Calculated properties

Task: estimate the GGA-PBEsol result for NiSnTc$_{6}$ (P$\bar{6}$m2).
Answer: mass density 11.18 g/cm3, energy above the convex hull of competing phases 182 meV per atom and DOS at the Fermi level 0.99 per eV per atom